| formula | symmetry | theory | remark | ω_max(Γ) [cm-1] |
|---|---|---|---|---|
| LaFe₂Al | R3̄m, no. 166 | DFT-PBEsol | without LO-TO splitting | 388 |
| Mg₂AlGa₃O₈ | R3̄m, no. 166 | DFT (r2SCAN) | without LO-TO splitting | 718 |